First-principles data

| crystal | space group | system | method | remark | result |
|---|---|---|---|---|---|
| a-In–Ga–Zn–O with cation ratio In:Ga:Zn = 3:1:2 | - | O atom (neighbours Ga at 1.84 Å (which has 4 O), Zn at 2.00 Å (4 O), In at 2.25 Å (6 O)), quenched, defect-free, sample ID 5 | r2SCAN ΔSCF | not checked against measurements; a learned potential made the glass | E_B(O 1s) − ⟨E_B(O 1s, defect-free film)⟩ -0.03 eV |
| rutile SnO2 | P42/mnm | Ta on Sn's site next to a vacancy of Sn, charge -3, atom: O with 2 Sn at 1.92 to 1.95 Å, 2.2 Å from the defect | r2SCAN ΔSCF | such values missed their lab check | O 1s XPS chemical shift relative to the defect-free host -2.60 eV; initial-state contribution to the O 1s core-level shift relative to the perfect crystal -2.66 eV; ΔE_B(O 1s) due to final-state effects (vs. the pristine host) 0.06 eV |
| amorphous InGaZnO4 of low density (5.24 g/cm³) | - | O atom (neighbours Ga at 1.82 Å (which has 3 O), Ga at 1.94 Å (5 O), In at 2.08 Å (6 O); 2.68 Å from the defect) at interstitial H (charge -1; as H on metal; nearest metals Ga at 1.6 Å, Zn at 1.7 Å, In at 3.3 Å, Ga at 3.4 Å and In at 3.4 Å) | LAK ΔSCF on r2SCAN geometries | not checked against measurements; a learned potential made the glass; usually not the lowest form at this charge; without the cell's charged background, about 0.2 eV higher per unit of positive charge | E_B(O 1s) − ⟨E_B(O 1s, defect-free film)⟩ -0.38 eV |
| HfZrO4 | Pc | Al_{Hf}–H_{i}, polar orthorhombic phase, Hf and Zr in alternate (001) planes, charge -2, atom: O with 1 Al at 2.00 Å, 2 Zr at 2.10 to 2.26 Å and 1 Hf at 2.39 Å, 2.0 Å from the defect | PBEsol ΔSCF on r2SCAN geometries | such values missed their lab check | ΔE_B(O 1s) relative to the same site in the perfect lattice -0.57 eV; O 1s XPS chemical shift vs. the mean of all oxygen sites in the defect-free crystal -0.34 eV |
| pristine Rh(111) | - | O atom (in C4H10AlO; bonded to C and Al, and to Rh of the surface) of reacted AlMe2(OiPr) (split into C4H10AlO (on Rh) and CH3 (on Rh)), surface coverage 1.01 nm⁻² | RPBE ΔSCF on r2SCAN+rVV10 geometries | not checked against measurements; other products may be lower | core-level O 1s binding-energy shift (relative to O bonded to C and Al in gaseous AlMe2(OiPr), after adding the adsorbate-free surface's work function) -0.80 eV |
| Al2O3/Ge(001) | - | O atom (bonded to 1 Ge at 1.85 Å and 2 Al at 1.89 to 1.90 Å; 1.3 Å into the amorphous Al2O3 from the interface) in a stack | r2SCAN ΔSCF on HSE06 geometries | atoms' shifts narrowly missed their lab check; one small model of the interface | O 1s binding energy shift relative to the average inside the amorphous Al2O3 -0.34 eV |
| amorphous In-Ga oxide (In:Ga = 1:2) | - | O atom (neighbours Ga at 1.95 Å (which has 5 O), In at 2.10 Å (6 O), In at 2.11 Å (6 O); 3.62 Å from the defect) at an O vacancy (charge 0; the missing O was bonded to 2 In and 1 Ga; nearest metals Ga at 1.6 Å, In at 1.9 Å, In at 2.4 Å, Ga at 3.0 Å and Ga at 3.4 Å) | HSE06 ΔSCF on r2SCAN geometries | not checked against measurements; a learned potential made the glass | E_B(O 1s) − ⟨E_B(O 1s, defect-free film)⟩ -1.12 eV |
| baddeleyite-type HfO2 | - | Mg_{Hf}–H_{i}, charge -1, atom: O with 1 H at 0.99 Å, 2 Hf at 2.13 to 2.23 Å and 1 Mg at 2.25 Å, 1.0 Å from the defect | r2SCAN ΔSCF | such values missed their lab check | ΔE_B(O 1s) relative to the same site in the perfect lattice 1.30 eV; O 1s XPS chemical shift vs. the mean of all oxygen sites in the defect-free crystal 1.05 eV; initial-state O 1s binding-energy shift with respect to the corresponding site in the pristine crystal 0.63 eV; final-state contribution to the O 1s core-level shift relative to the same site in the perfect crystal 0.67 eV |
| amorphous In-Ga-Zn oxide (In:Ga:Zn = 4:1:1) | - | O atom (neighbours In at 2.09 Å (which has 5 O), In at 2.18 Å (5 O), In at 2.27 Å (5 O), In at 2.41 Å (5 O); 2.61 Å from the defect) at an O vacancy (charge 0; the missing O was bonded to 2 In and 1 Ga; nearest metals In at 1.6 Å, In at 1.8 Å, Ga at 2.8 Å, In at 3.2 Å and In at 3.9 Å) | LAK ΔSCF on r2SCAN geometries | not checked against measurements; a learned potential made the glass; includes a lasting rearrangement of the glass | E_B(O 1s) − ⟨E_B(O 1s, defect-free film)⟩ 0.05 eV |
| orthorhombic HfO2(100) on amorphous Al2O3 | - | O atom (bonded to 4 Al at 1.78 to 2.03 Å; 1.5 Å into the amorphous Al2O3 from the interface) in a stack | HSE06 ΔSCF | atoms' shifts narrowly missed their lab check; one small model of the interface; the band offset between the layers probably has the wrong sign | O 1s BE shift (vs. mean line inside orthorhombic HfO2) 0.43 eV |
| amorphous SiO2 with 4.1 OH per nm² | - | O atom (bonded to C and Hf, and to Si of the surface) of intact adsorbed Hf(OMe)4, coverage 0.69 per nm² | PBEsol ΔSCF on r2SCAN+rVV10 geometries | not checked against measurements; one small patch, and a learned potential made the glass; the surface is metastable, as it has a lower form | O 1s core-level shift (CLS) from the O with bonded neighbors C and Hf in an isolated Hf(OMe)4 molecule 1.09 eV |
| amorphous indium zinc oxide with an atomic In:Zn ratio of 1:3 | - | O atom (of a hydroxyl; neighbours Zn at 1.98 Å (which has 4 O), In at 2.17 Å (5 O), Zn at 2.33 Å (5 O); H at 0.996 Å; 1.0 Å from the defect) at interstitial H (charge +1; as a hydroxyl; nearest metals Zn at 2.5 Å, In at 2.6 Å, Zn at 2.6 Å, Zn at 2.6 Å and Zn at 2.6 Å) | HSE06 ΔSCF on r2SCAN geometries | a learned potential made the glass; without the cell's charged background, about 0.2 eV higher per unit of positive charge | E_B(O 1s) − ⟨E_B(O 1s, defect-free film)⟩ 1.79 eV |
| Al2O3/Si(001) | - | O atom (bonded to 3 Al at 1.75 to 2.10 Å; 6.9 Å into the amorphous Al2O3 from the interface) in a stack | HSE06 ΔSCF | atoms' shifts narrowly missed their lab check; one small model of the interface | O 1s binding energy shift relative to the average inside the amorphous Al2O3 -0.62 eV |
| a-In–Ga–Zn–O with cation ratio In:Ga:Zn = 2:2:1 | - | O atom (neighbours Ga at 1.94 Å (which has 5 O), In at 2.05 Å (4 O), In at 2.17 Å (6 O), In at 2.34 Å (6 O)), quenched, defect-free, sample ID 7 | LAK ΔSCF on r2SCAN geometries | not checked against measurements; a learned potential made the glass | E_B(O 1s) − ⟨E_B(O 1s, defect-free film)⟩ 0.46 eV |
| wurtzite ZnO | P6_3mc | N_{O}, charge -1, atom: O with 4 Zn at 1.95 to 2.02 Å, 3.2 Å from the defect | HSE06 ΔSCF on r2SCAN geometries | such values missed their lab check | O 1s XPS chemical shift relative to the defect-free host -0.58 eV |
| amorphous HfO2 on amorphous In2O3 | - | O atom (bonded to 1 H at 0.99 Å and 2 Hf at 2.06 to 2.12 Å; bonded to the added H; 1.7 Å into the amorphous HfO2 from the interface) at an O vacancy with added 2 H (charge +4; 0.3 Å into the amorphous In2O3 from the interface) in a stack | PBEsol ΔSCF on HSE06 geometries | atoms' shifts narrowly missed their lab check; one small model of the interface; includes a wider rearrangement of the stack; atoms move off their sites; the passivant doesn't stay bonded at the defect; includes this model's interface dipole | ΔE_B(O 1s) referenced to the average line position inside the a-In2O3 layer without the defect 1.76 eV; O 1s binding energy shift due to initial-state effects, relative to the line averaged over the interior of the amorphous In2O3 before the defect is introduced 0.64 eV; O 1s final-state shift, referenced to the mean peak position in the interior of the pristine amorphous In2O3 1.12 eV |